Calculated properties

C10H8O8Zn (C2/c) / r2SCAN+rVV10 / per-atom electron population of the occupied O(2p) states 4.7 / occupied O 2p band centre relative to the VBM -5.04 eV
C8H9BCuF6N4 (P4/nbm) / r2SCAN+rVV10 / unsigned quadrupole coupling constant (QCC) of B 0.021 MHz / highest B NQR frequency 0.011 MHz / principal EFG component V_zz at the C site 3.26 ×10²¹ V/m² / η_Q(C) 0.93 / principal EFG component V_zz at the N site -6.87 ×10²¹ V/m² / η_Q(N) 0.43